At the r2SCAN molecular dynamics level, the recoil ejection of Si(NH2) from the surface of NH2/NH-terminated β-Si3N4(10-10) (4.5 and 4.5 nm⁻², respectively) (recoil: 18.95 eV to whole Si(NH2), direction: outward normal, Si-N bonds to surface: 3, depth of group's Si below highest atom: 2.23 Å, cell: 1.32 nm², temperature: 0 K, one trajectory) shows a greatest force pulling the Si(NH2) back of 9.75 eV/Å, a rise of the Si(NH2) at the greatest force of 0.930 Å, an angle of its flight from the normal (as the Si(NH2) comes clear) of 20 degrees, a kinetic energy of its lateral motion (as the Si(NH2) comes clear) of 0.27 eV, a kinetic energy of its rotation and vibration (as the Si(NH2) comes clear) of 0.33 eV and a kinetic energy of the slab (as the Si(NH2) comes clear) of 1.96 eV.